Simulation summary

We ran HSE06 on SnAu8Si (space group P-42m, tetragonal) (remark: doubtful: the cell and its end members may not have kept one structure) and found that its Au4Si–Au4Sn mixing energy (I-42m endmembers as reference) is 5.855 meV per atom.